Relaxed structures from a DFT study of an As vacancy near the interface of HfO2 on Ga-terminated GaAs(001)

They can include metastable forms and reference structures, such as a clean host or a free molecule. Learned potentials proposed many of the starting structures, and made any amorphous part.

A periodic cell (As39Ga48H2Hf38O87, charge -2, net moment 1 μB), relaxed in r2SCAN:
214
Lattice="11.3358 0 0 0 11.3358 0 0.2078 -0.655 27.7449" pbc="T T T"
Ga 8.33 0.365 0.268
Ga 5.534 8.3 0.283
Ga 3.383 10.814 0.266
Ga 11.103 3.037 0.408
Ga 5.954 2.682 0.486
Ga 2.528 5.513 0.49
Ga 0.438 8.138 0.622
Ga 8.742 5.565 0.82
As 7.232 9.758 1.548
As 4.364 1.269 1.671
As 9.991 1.352 1.772
As 4.231 6.839 1.77
As 1.377 4.04 1.941
As 1.72 9.757 1.853
As 7.229 4.127 1.994
As 10.189 7.001 2.075
Ga 5.822 11.155 3.088
Ga 0.21 -0.057 3.181
Ga 2.934 2.605 3.239
Ga 8.636 8.511 3.206
Ga 5.723 5.568 3.256
Ga 8.703 2.713 3.374
Ga 2.925 8.212 3.37
Ga 0.146 5.506 3.51
As 7.216 1.226 4.589
As 4.335 4.107 4.622
As 7.172 7.04 4.578
As 4.371 9.787 4.572
As 10.101 9.859 4.612
As 1.443 1.396 4.728
As 10.081 4.085 4.88
As 1.625 6.785 4.944
Ga 2.912 -0.115 5.967
Ga 5.804 2.683 5.972
Ga 8.549 5.595 6.035
Ga 5.777 8.434 6.036
Ga 8.661 -0.087 6.056
Ga 0.115 8.373 6.078
Ga 3.026 5.225 6.476
Ga 0.303 3.052 6.673
As 4.305 1.351 7.351
As 9.95 7.012 7.443
As 7.163 9.874 7.425
As 10.007 1.344 7.496
As 7.142 4.156 7.469
As 4.405 7.021 7.48
As 1.502 9.841 7.479
Ga 2.795 3.19 8.188
Ga 0.066 5.287 8.532
Ga 5.696 -0.043 8.824
Ga 8.546 8.446 8.844
Ga 0.087 -0.036 8.919
Ga 8.566 2.721 8.908
Ga 5.761 5.612 8.935
Ga 2.892 8.365 8.878
As 1.627 1.555 10.029
As 1.406 6.804 10.109
As 4.234 4.134 10.159
As 7.111 1.308 10.297
As 9.979 4.21 10.275
As 7.176 7.067 10.323
As 9.932 9.84 10.27
As 4.318 9.861 10.255
Ga 0.195 2.805 11.55
Ga 11.337 8.275 11.494
Ga 2.91 0.057 11.56
Ga 5.678 2.776 11.621
Ga 2.857 5.522 11.639
Ga 8.588 5.634 11.701
Ga 5.728 8.488 11.723
Ga 8.467 -0.15 11.757
As 1.477 9.74 12.753
As 10.091 1.369 12.87
As 4.287 7.004 13.002
As 4.334 1.408 13.143
As 7.121 4.237 13.085
As 1.493 4.128 13.225
As 9.956 7.028 13.163
As 7.029 9.817 13.333
Ga 11.145 10.878 14.024
Ga 8.585 2.664 14.21
Ga 2.75 8.34 14.312
Ga 5.54 5.52 14.453
Ga 0.268 5.846 14.482
Ga 5.987 0.363 14.638
Ga 3.234 3.019 14.623
Ga 8.669 8.513 14.672
O 7.582 1.293 14.893
O 9.793 9.968 14.943
O 1.63 7.012 15.06
O 4.268 4.418 15.314
H 3.309 9.272 15.419
O 0.56 -0.134 15.705
O 9.03 2.997 16.031
O 3.112 2.048 16.164
O 5.923 6.121 16.177
O 11.086 5.468 16.271
O 8.216 7.824 16.381
O 5.809 0.859 16.46
O 10.906 8.14 16.492
O 5.489 9.134 16.849
Hf 10.466 10.197 16.93
Hf 1.648 0.928 16.992
Hf 7.816 1.474 16.99
O 0.755 2.778 17.112
Hf 1.416 7.031 17.113
O 3.312 -0.212 17.172
O 8.745 -0.174 17.195
O 3.479 7.279 17.19
Hf 10.397 3.84 17.266
Hf 4.226 5.266 17.254
Hf 6.395 7.585 17.5
O 2.195 5.149 17.615
O 1.688 8.995 17.788
Hf 4.542 1.391 17.941
Hf 9.726 7.337 17.88
Hf 3.784 9.331 17.893
O 11.364 0.298 18.169
O 4.073 3.481 18.264
O 9.256 5.319 18.311
O 6.541 1.975 18.626
O 9.157 2.344 18.563
O 5.353 6.054 18.722
O 10.29 9.168 18.737
Hf 1.983 3.554 18.837
O 2.468 1.533 18.945
O 0.207 6.947 18.857
O 7.913 7.799 18.918
O 4.909 -0.155 19.191
O 11.261 3.848 19.186
O 5.031 8.444 19.368
Hf 0.865 8.953 19.66
Hf 10.598 1.141 19.839
O 2.717 10.055 20.041
O 2.547 7.311 20.069
Hf 9.627 4.7 20.193
Hf 7.659 2.118 20.285
O 8.839 0.448 20.425
Hf 4.524 6.738 20.543
O 2.289 4.578 20.573
O 0.218 10.738 20.663
O 7.716 4.109 20.841
Hf 4.881 9.98 20.802
Hf 7.926 8.035 20.861
Hf 2.297 0.411 21.148
O 0.801 1.865 21.057
O 9.735 2.744 21.087
O 9.272 6.529 21.113
O 5.045 4.734 21.317
O 6.78 9.688 21.297
O 6.449 6.791 21.369
O 11.16 5.077 21.543
Hf 1.457 6.38 21.503
O 0.458 8.169 21.526
O 9.255 9.383 21.638
O 3.488 2.159 21.712
O 6.739 1.155 21.798
O 4.385 8.337 21.968
O 4.153 -0.09 22.154
Hf 3.401 4.042 22.233
Hf 8.082 -0.381 22.276
O 3.236 6.2 22.441
Hf 11.265 3.115 22.459
Hf 6.687 4.937 22.454
Hf 11.077 9.85 22.639
O 1.626 10.735 22.761
Hf 10.047 6.303 23.104
O 9.906 0.172 23.173
O 1.642 3.881 23.226
Hf 4.722 1.449 23.406
O 7.986 6.249 23.35
O 0.694 6.419 23.54
O 6.38 3.034 23.586
O 9.921 4.236 23.56
O 10.121 8.318 23.751
Hf 4.155 7.632 23.862
O 0.35 1.956 24.024
O 5.575 5.619 24.068
O 7.635 10.275 24.08
O 3.922 3.395 24.198
O 4.356 9.763 24.442
O 2.994 1.091 24.52
O 2.301 8.288 24.546
O 6.04 7.987 24.576
Hf 2.421 10.373 24.736
O 11.518 10.221 24.793
O 5.89 0.709 24.868
Hf 1.93 2.912 25.094
Hf 10.569 0.706 25.17
O 3.353 6.122 25.241
O 9.151 2.152 25.315
O 9.642 6.28 25.299
Hf 7.403 6.524 25.307
Hf 6.167 9.843 25.317
Hf 7.136 2.342 25.366
Hf 1.405 6.555 25.444
O 7.771 4.388 25.525
Hf 9.859 4.246 25.599
O 0.623 4.56 25.581
Hf 4.759 4.691 25.718
Hf 9.921 8.78 25.657
O 8.002 8.346 26.115
O 0.538 1.783 26.462
O 9.583 10.667 26.475
O 11.441 7.904 26.587
O 5.75 3.07 26.677
O 3.096 3.86 26.656
O 5.871 6.222 26.709
O 2.5 10.569 26.653
O 7.336 0.933 27.218
O 5.101 9.233 27.18
H 8.301 5.883 27.509
O 1.782 6.27 27.527
O 10.068 3.713 27.584

A periodic cell (As39Ga48H2Hf38O87, charge -1), relaxed in r2SCAN:
214
Lattice="11.3358 0 0 0 11.3358 0 0.2078 -0.655 27.7449" pbc="T T T"
Ga 8.309 0.373 0.25
Ga 3.37 10.84 0.204
Ga 5.521 8.312 0.26
Ga 5.93 2.69 0.445
Ga 11.061 3.064 0.39
Ga 2.507 5.549 0.469
Ga 0.404 8.184 0.573
Ga 8.656 5.587 0.765
As 4.374 1.255 1.628
As 7.193 9.786 1.554
As 9.937 1.379 1.765
As 4.212 6.885 1.767
As 1.681 9.819 1.785
As 1.343 4.073 1.906
As 7.146 4.16 1.966
As 10.081 7.089 1.961
Ga 2.957 2.615 3.109
Ga 5.807 11.168 3.111
Ga 0.124 11.25 3.119
Ga 8.574 8.543 3.213
Ga 8.591 2.722 3.324
Ga 0.047 5.611 3.343
Ga 5.684 5.61 3.274
Ga 2.919 8.331 3.293
As 1.528 1.3 4.566
As 7.154 1.266 4.641
As 4.289 4.078 4.58
As 7.169 7.039 4.621
As 4.361 9.815 4.615
As 10.055 9.873 4.624
As 9.985 4.175 4.697
As 1.507 6.944 4.732
Ga 2.929 -0.085 6.041
Ga 5.721 2.711 6.045
Ga 0.505 3.116 5.952
Ga 2.459 5.03 5.984
Ga 8.694 -0.01 6.071
Ga 8.587 5.61 6.088
Ga 0.073 8.383 6.089
Ga 5.689 8.35 6.075
As 10.215 1.508 7.383
As 4.178 6.798 7.368
As 7.186 9.839 7.419
As 4.177 1.478 7.489
As 7.155 4.156 7.473
As 10.149 6.845 7.526
As 1.511 9.821 7.481
Ga 5.716 -0.026 8.823
Ga 8.674 2.749 8.849
Ga 2.945 8.334 8.849
Ga 8.619 8.368 8.825
Ga 0.095 -0.034 8.867
Ga 2.603 3.131 8.857
Ga 0.488 5.19 8.857
Ga 5.702 5.599 8.868
As 7.194 1.321 10.25
As 1.576 1.375 10.249
As 4.374 9.828 10.243
As 9.949 9.841 10.238
As 4.32 4.173 10.314
As 10.069 4.18 10.293
As 1.524 6.904 10.275
As 7.168 7.028 10.272
Ga 11.341 8.326 11.547
Ga 8.487 -0.164 11.746
Ga 2.992 -0.054 11.658
Ga 5.778 2.733 11.666
Ga 0.186 2.763 11.666
Ga 8.616 5.632 11.664
Ga 5.787 8.472 11.728
Ga 2.939 5.567 11.784
As 1.515 9.711 12.829
As 10.083 1.325 12.924
As 7.184 4.233 13.089
As 4.37 7.04 13.106
As 4.396 1.37 13.164
As 9.96 7.021 13.154
As 1.529 4.111 13.257
As 7.07 9.812 13.339
Ga 11.186 10.87 14.068
Ga 8.598 2.65 14.235
Ga 2.766 8.318 14.394
Ga 5.596 5.482 14.489
Ga 0.271 5.824 14.476
Ga 3.264 2.98 14.641
Ga 6 0.319 14.706
Ga 8.697 8.498 14.692
O 7.555 1.313 14.918
O 9.835 9.939 14.957
O 1.62 6.992 15.062
O 4.304 4.379 15.319
H 3.263 9.29 15.504
O 0.609 -0.166 15.74
O 9.059 2.979 16.035
O 3.138 1.989 16.159
O 5.959 6.058 16.215
O 11.122 5.422 16.258
O 8.215 7.803 16.384
O 5.85 0.773 16.534
O 10.878 8.086 16.505
O 5.471 9.072 16.806
Hf 1.696 0.89 17.037
Hf 7.852 1.459 17.006
Hf 10.501 10.166 16.951
O 0.776 2.734 17.148
Hf 1.37 6.965 17.122
O 3.442 7.224 17.137
O 8.788 -0.195 17.196
O 3.371 -0.243 17.294
Hf 10.422 3.81 17.279
Hf 4.232 5.232 17.266
Hf 6.415 7.563 17.494
O 2.198 5.11 17.624
O 1.649 8.953 17.763
Hf 3.742 9.213 17.825
Hf 9.71 7.329 17.92
Hf 4.59 1.403 18.005
O 11.399 0.257 18.192
O 4.082 3.468 18.284
O 9.251 5.303 18.298
O 6.598 2.05 18.598
O 9.209 2.317 18.551
O 5.325 6.085 18.724
O 10.298 9.151 18.756
Hf 1.975 3.536 18.866
O 0.191 6.911 18.877
O 7.898 7.818 18.928
O 2.479 1.528 18.979
O 11.27 3.871 19.192
O 4.999 8.499 19.342
O 4.959 0.105 19.444
Hf 0.881 8.958 19.667
Hf 10.595 1.119 19.838
O 2.538 7.324 20.048
O 2.73 10.064 20.022
Hf 9.624 4.706 20.187
Hf 7.664 2.12 20.3
O 8.828 0.44 20.42
O 2.283 4.585 20.581
Hf 4.512 6.759 20.553
O 0.22 10.73 20.663
O 7.715 4.117 20.843
Hf 4.87 10.006 20.809
Hf 7.922 8.052 20.874
O 0.801 1.871 21.045
Hf 2.322 0.434 21.119
O 9.728 2.742 21.073
O 9.267 6.538 21.098
O 5.033 4.757 21.304
O 6.767 9.693 21.322
O 6.439 6.806 21.358
O 11.15 5.079 21.54
Hf 1.444 6.382 21.489
O 0.455 8.173 21.52
O 9.252 9.397 21.636
O 3.501 2.172 21.713
O 6.764 1.177 21.828
O 4.376 8.342 21.971
O 4.129 -0.102 22.204
Hf 3.4 4.058 22.238
Hf 8.08 -0.372 22.286
Hf 11.259 3.114 22.449
Hf 6.677 4.951 22.44
O 3.222 6.212 22.43
Hf 11.077 9.862 22.627
O 1.615 10.765 22.745
Hf 10.036 6.308 23.09
O 9.911 0.198 23.151
O 1.633 3.886 23.219
O 7.976 6.261 23.338
Hf 4.704 1.456 23.405
O 9.908 4.239 23.544
O 0.684 6.419 23.524
O 6.351 3.06 23.576
O 10.114 8.318 23.734
Hf 4.157 7.639 23.859
O 0.345 1.97 24.026
O 5.554 5.642 24.051
O 7.683 10.274 24.106
O 3.901 3.413 24.203
O 2.986 1.111 24.526
O 2.288 8.299 24.519
O 4.355 9.758 24.455
O 6.054 8 24.552
Hf 2.421 10.384 24.693
O 5.9 0.707 24.845
O 11.502 10.232 24.774
Hf 1.918 2.928 25.088
Hf 10.559 0.714 25.154
O 3.338 6.135 25.236
O 9.139 2.16 25.295
Hf 7.128 2.355 25.334
O 9.627 6.283 25.291
Hf 7.396 6.531 25.298
Hf 6.179 9.847 25.306
Hf 1.392 6.578 25.418
O 7.756 4.395 25.503
Hf 9.852 4.249 25.575
O 0.609 4.573 25.579
Hf 9.895 8.802 25.63
Hf 4.746 4.702 25.699
O 7.986 8.352 26.129
O 0.506 1.803 26.463
O 11.43 7.933 26.542
O 9.578 10.679 26.477
O 5.733 3.072 26.649
O 2.47 10.595 26.616
O 3.089 3.883 26.659
O 5.846 6.241 26.694
O 7.329 0.947 27.205
O 5.092 9.246 27.166
H 8.196 5.888 27.459
O 1.758 6.305 27.518
O 10.014 3.734 27.58

A periodic cell (As39Ga48H2Hf38O87, charge -1), relaxed in r2SCAN:
214
Lattice="11.3358 0 0 0 11.3358 0 0.2078 -0.655 27.7449" pbc="T T T"
Ga 8.307 0.368 0.261
Ga 5.511 8.308 0.276
Ga 3.359 10.824 0.273
Ga 11.081 3.053 0.4
Ga 5.91 2.687 0.47
Ga 2.504 5.542 0.486
Ga 0.416 8.183 0.621
Ga 8.717 5.58 0.811
As 7.203 9.771 1.548
As 4.327 1.282 1.688
As 9.971 1.362 1.764
As 4.197 6.868 1.778
As 1.355 4.061 1.935
As 1.687 9.801 1.897
As 7.169 4.151 1.965
As 10.167 7.026 2.059
Ga 5.787 11.157 3.086
Ga 0.169 -0.001 3.233
Ga 2.906 2.642 3.247
Ga 8.618 8.53 3.187
Ga 8.617 2.703 3.302
Ga 5.687 5.593 3.252
Ga 2.897 8.229 3.388
Ga 0.137 5.542 3.482
As 7.197 1.216 4.582
As 4.333 4.104 4.636
As 7.129 7.079 4.558
As 4.324 9.824 4.594
As 10.092 9.852 4.619
As 9.945 4.148 4.747
As 1.416 1.492 4.807
As 1.626 6.759 4.964
Ga 2.883 -0.075 6.011
Ga 8.646 -0.103 6.04
Ga 5.811 2.678 5.97
Ga 8.483 5.629 6.004
Ga 5.739 8.445 6.03
Ga 0.121 8.36 6.068
Ga 11.33 3.15 6.535
Ga 3.034 5.148 6.512
As 4.351 1.335 7.381
As 9.959 6.97 7.411
As 7.18 9.839 7.421
As 9.986 1.326 7.501
As 7.148 4.149 7.467
As 4.4 6.987 7.477
As 1.505 9.822 7.481
Ga 3.04 3.169 8.421
Ga 11.334 5.164 8.447
Ga 5.73 -0.091 8.836
Ga 8.585 8.422 8.837
Ga 0.123 -0.034 8.904
Ga 8.545 2.697 8.919
Ga 5.81 5.632 8.931
Ga 2.895 8.329 8.873
As 1.66 1.558 10.027
As 1.407 6.711 10.032
As 4.33 9.825 10.247
As 9.967 9.832 10.248
As 7.13 1.267 10.312
As 4.363 4.171 10.262
As 9.987 4.162 10.268
As 7.211 7.071 10.327
Ga 11.358 8.227 11.446
Ga 2.94 0.031 11.557
Ga 0.222 2.789 11.56
Ga 2.859 5.519 11.649
Ga 5.749 2.735 11.681
Ga 8.616 5.627 11.693
Ga 5.746 8.475 11.732
Ga 8.502 -0.182 11.766
As 1.498 9.696 12.716
As 10.127 1.337 12.869
As 4.303 6.99 13.002
As 7.175 4.225 13.099
As 9.984 7.019 13.146
As 4.348 1.381 13.15
As 1.511 4.117 13.223
As 7.051 9.8 13.335
Ga 11.182 10.838 14.019
Ga 8.625 2.636 14.214
Ga 2.769 8.327 14.315
Ga 5.56 5.503 14.454
Ga 0.284 5.838 14.481
Ga 3.25 3.004 14.624
Ga 6.002 0.34 14.653
Ga 8.693 8.498 14.674
O 7.589 1.286 14.885
O 9.815 9.953 14.931
O 1.641 7.008 15.053
O 4.286 4.402 15.304
H 3.318 9.289 15.396
O 0.59 -0.156 15.696
O 9.058 2.975 16.024
O 3.123 2.033 16.155
O 5.929 6.114 16.17
O 11.102 5.452 16.256
O 8.222 7.809 16.37
O 5.825 0.841 16.464
O 10.907 8.126 16.487
O 5.49 9.128 16.845
Hf 10.483 10.188 16.928
Hf 1.66 0.919 16.995
Hf 7.832 1.464 16.99
O 0.771 2.772 17.114
Hf 1.416 7.024 17.114
O 3.326 -0.219 17.18
O 8.759 -0.188 17.18
O 3.48 7.278 17.177
Hf 10.411 3.831 17.267
Hf 4.231 5.26 17.252
Hf 6.4 7.58 17.494
O 2.202 5.147 17.616
O 1.687 8.992 17.783
Hf 4.556 1.388 17.946
Hf 9.727 7.335 17.884
Hf 3.784 9.319 17.892
O 11.371 0.293 18.162
O 4.079 3.477 18.259
O 9.261 5.315 18.301
O 6.554 1.979 18.616
O 9.17 2.335 18.552
O 5.349 6.059 18.716
O 10.298 9.166 18.733
Hf 1.988 3.551 18.842
O 2.475 1.531 18.946
O 0.208 6.94 18.854
O 7.913 7.804 18.909
O 4.92 -0.135 19.211
O 11.265 3.849 19.185
O 5.027 8.449 19.369
Hf 0.872 8.953 19.662
Hf 10.598 1.14 19.832
O 2.719 10.058 20.04
O 2.54 7.316 20.067
Hf 9.624 4.704 20.188
Hf 7.662 2.12 20.286
O 8.84 0.448 20.421
Hf 4.518 6.744 20.544
O 2.286 4.581 20.576
O 0.221 10.739 20.661
O 7.713 4.114 20.84
Hf 4.876 9.986 20.806
Hf 7.922 8.042 20.855
Hf 2.292 0.413 21.15
O 0.797 1.868 21.056
O 9.731 2.747 21.078
O 9.265 6.533 21.108
O 5.035 4.742 21.315
O 6.776 9.69 21.298
O 6.445 6.794 21.362
O 11.152 5.081 21.542
Hf 1.449 6.382 21.503
O 0.451 8.171 21.524
O 9.252 9.388 21.633
O 3.477 2.163 21.724
O 6.745 1.162 21.796
O 4.38 8.339 21.969
O 4.146 -0.087 22.162
Hf 3.395 4.05 22.239
Hf 8.076 -0.377 22.273
Hf 6.679 4.945 22.446
O 3.225 6.206 22.444
Hf 11.258 3.12 22.455
Hf 11.07 9.853 22.636
O 1.618 10.742 22.766
Hf 10.036 6.31 23.1
O 9.899 0.179 23.171
O 1.63 3.89 23.228
Hf 4.698 1.45 23.418
O 7.975 6.256 23.35
O 0.681 6.423 23.542
O 6.36 3.04 23.586
O 9.91 4.242 23.559
O 10.11 8.323 23.748
Hf 4.14 7.641 23.863
O 0.337 1.968 24.029
O 5.563 5.626 24.067
O 7.626 10.276 24.079
O 3.902 3.403 24.209
O 2.978 1.097 24.536
O 2.282 8.297 24.545
O 4.339 9.771 24.452
O 6.024 7.994 24.579
Hf 2.402 10.379 24.744
O 11.501 10.229 24.795
O 5.882 0.712 24.87
Hf 1.913 2.927 25.097
Hf 10.552 0.714 25.162
O 3.335 6.133 25.245
O 9.134 2.159 25.317
O 9.626 6.289 25.302
Hf 7.387 6.532 25.304
Hf 6.158 9.851 25.316
Hf 7.12 2.353 25.357
Hf 1.388 6.573 25.444
O 7.755 4.397 25.532
Hf 9.845 4.254 25.593
O 0.609 4.574 25.592
Hf 4.741 4.702 25.714
Hf 9.899 8.792 25.651
O 7.98 8.356 26.121
O 0.519 1.795 26.466
O 9.56 10.678 26.474
O 11.42 7.927 26.59
O 5.723 3.071 26.666
O 3.078 3.88 26.668
O 5.853 6.231 26.715
O 2.468 10.563 26.667
O 7.309 0.937 27.232
O 5.077 9.247 27.194
H 8.274 5.909 27.517
O 1.769 6.313 27.541
O 10.042 3.724 27.589

A periodic cell (As39Ga48H2Hf38O87, charge -1), relaxed in r2SCAN:
214
Lattice="11.3358 0 0 0 11.3358 0 0.2078 -0.655 27.7449" pbc="T T T"
Ga 3.346 10.893 0.232
Ga 8.287 0.4 0.255
Ga 5.5 8.34 0.261
Ga 11.042 3.089 0.399
Ga 5.893 2.728 0.473
Ga 2.491 5.574 0.479
Ga 0.388 8.206 0.599
Ga 8.647 5.608 0.798
As 7.174 9.814 1.547
As 4.307 1.333 1.69
As 9.926 1.408 1.766
As 4.193 6.903 1.764
As 1.647 9.89 1.796
As 1.334 4.091 1.921
As 7.108 4.191 1.995
As 10.116 7.055 2.017
Ga 5.773 11.218 3.087
Ga 0.133 0.024 3.182
Ga 8.582 8.551 3.171
Ga 2.89 2.701 3.263
Ga 8.581 2.751 3.312
Ga 5.611 5.612 3.317
Ga 2.894 8.373 3.25
Ga 0.093 5.578 3.433
As 7.129 1.296 4.614
As 7.139 7.073 4.568
As 4.338 9.848 4.577
As 10.026 9.925 4.58
As 9.978 4.134 4.745
As 1.56 6.998 4.741
As 1.418 1.451 4.767
As 4.169 4.213 4.766
Ga 2.854 -0.115 6.002
Ga 8.59 -0.069 6.037
Ga 5.75 2.795 6.007
Ga 8.545 5.634 6.007
Ga 0.053 8.439 5.998
Ga 5.755 8.455 6.019
Ga 2.716 5.59 6.44
Ga 0.067 2.986 6.455
As 4.396 1.255 7.369
As 10.118 6.888 7.388
As 7.237 9.776 7.422
As 9.974 1.287 7.499
As 7.202 4.147 7.471
As 4.407 7.041 7.473
As 1.513 9.778 7.478
Ga 0.63 5.124 7.975
Ga 8.663 8.305 8.817
Ga 5.823 -0.153 8.861
Ga 0.067 -0.149 8.864
Ga 5.808 5.601 8.859
Ga 2.931 8.337 8.937
Ga 8.649 2.736 8.953
Ga 3.225 2.482 9.051
As 1.45 6.698 10.045
As 10.196 4.256 10.099
As 1.536 1.3 10.261
As 7.191 1.273 10.306
As 4.389 4.166 10.305
As 7.228 6.992 10.305
As 4.386 9.811 10.288
As 9.963 9.755 10.27
Ga 11.383 8.165 11.461
Ga 0.161 2.83 11.588
Ga 8.707 5.534 11.609
Ga 2.988 -0.109 11.708
Ga 5.805 2.695 11.718
Ga 2.853 5.523 11.691
Ga 5.801 8.419 11.739
Ga 8.514 -0.214 11.772
As 1.503 9.603 12.785
As 10.135 1.301 12.879
As 4.348 6.952 13.031
As 7.228 4.204 13.086
As 9.984 6.96 13.139
As 4.385 1.344 13.186
As 1.53 4.078 13.24
As 7.079 9.764 13.348
Ga 11.211 10.819 14.039
Ga 8.634 2.596 14.216
Ga 2.792 8.26 14.359
Ga 5.597 5.45 14.467
Ga 0.288 5.795 14.477
Ga 3.265 2.965 14.644
Ga 6.017 0.286 14.701
Ga 8.727 8.458 14.677
O 7.585 1.264 14.9
O 9.846 9.917 14.937
O 1.642 6.957 15.065
O 4.31 4.359 15.317
H 3.322 9.25 15.434
O 0.623 -0.181 15.714
O 9.076 2.948 16.017
O 3.139 1.99 16.171
O 5.947 6.064 16.185
O 11.129 5.407 16.258
O 8.226 7.776 16.369
O 5.855 0.775 16.515
O 10.888 8.075 16.496
O 5.479 9.074 16.817
Hf 10.509 10.156 16.935
Hf 1.693 0.88 17.03
Hf 7.86 1.442 16.995
O 0.778 2.728 17.146
Hf 1.379 6.965 17.122
O 3.449 7.228 17.144
O 8.791 -0.214 17.182
O 3.368 -0.252 17.272
Hf 10.421 3.799 17.275
Hf 4.235 5.229 17.262
Hf 6.421 7.553 17.478
O 2.205 5.108 17.624
O 1.655 8.955 17.761
Hf 3.751 9.216 17.84
Hf 9.715 7.321 17.913
Hf 4.589 1.397 17.989
O 11.395 0.251 18.178
O 4.085 3.465 18.284
O 9.249 5.297 18.292
O 9.209 2.308 18.537
O 6.598 2.038 18.587
O 5.333 6.084 18.714
O 10.301 9.147 18.743
Hf 1.977 3.532 18.866
O 0.192 6.906 18.874
O 7.901 7.814 18.916
O 2.478 1.521 18.976
O 11.267 3.865 19.189
O 4.96 0.07 19.405
O 4.996 8.493 19.354
Hf 0.88 8.961 19.664
Hf 10.594 1.123 19.829
O 2.531 7.33 20.048
O 2.724 10.069 20.023
Hf 9.619 4.711 20.186
Hf 7.663 2.124 20.291
O 8.829 0.445 20.414
O 2.277 4.589 20.579
Hf 4.507 6.763 20.551
O 0.216 10.735 20.658
O 7.709 4.121 20.841
Hf 4.865 10.011 20.811
Hf 7.916 8.056 20.863
O 0.793 1.876 21.046
Hf 2.311 0.439 21.124
O 9.722 2.747 21.064
O 9.26 6.543 21.098
O 5.023 4.763 21.308
O 6.763 9.697 21.313
O 6.435 6.808 21.351
O 11.141 5.083 21.541
Hf 1.433 6.387 21.488
O 0.448 8.181 21.518
O 9.245 9.399 21.634
O 3.485 2.182 21.72
O 6.762 1.185 21.815
O 4.369 8.346 21.971
O 4.126 -0.086 22.195
Hf 3.388 4.068 22.244
Hf 8.071 -0.366 22.281
Hf 11.246 3.121 22.449
Hf 6.667 4.954 22.442
O 3.209 6.222 22.431
Hf 11.066 9.869 22.63
O 1.605 10.77 22.748
Hf 10.024 6.317 23.095
O 9.898 0.201 23.155
O 1.617 3.897 23.221
O 7.962 6.271 23.338
Hf 4.684 1.467 23.417
O 9.895 4.248 23.547
O 0.671 6.43 23.527
O 6.337 3.063 23.583
O 10.105 8.33 23.742
Hf 4.132 7.654 23.862
O 0.327 1.982 24.029
O 5.544 5.648 24.054
O 7.645 10.292 24.096
O 3.885 3.427 24.211
O 2.965 1.126 24.524
O 2.265 8.316 24.532
O 4.331 9.774 24.452
O 6.025 8.012 24.56
Hf 2.398 10.401 24.707
O 11.487 10.248 24.784
O 5.875 0.722 24.864
Hf 1.898 2.947 25.096
Hf 10.54 0.731 25.159
O 3.315 6.151 25.235
O 9.115 2.172 25.303
O 9.609 6.293 25.292
Hf 7.376 6.545 25.297
Hf 6.152 9.863 25.309
Hf 7.103 2.369 25.354
Hf 1.369 6.596 25.429
O 7.739 4.412 25.519
Hf 9.831 4.262 25.583
O 0.59 4.591 25.586
Hf 9.877 8.819 25.637
Hf 4.725 4.723 25.708
O 7.966 8.368 26.122
O 0.484 1.828 26.468
O 9.547 10.701 26.475
O 11.397 7.946 26.566
O 2.464 10.637 26.623
O 5.706 3.097 26.66
O 3.064 3.906 26.666
O 5.829 6.263 26.695
O 7.296 0.98 27.234
O 5.066 9.288 27.182
H 8.199 5.928 27.499
O 1.749 6.338 27.528
O 9.988 3.752 27.589
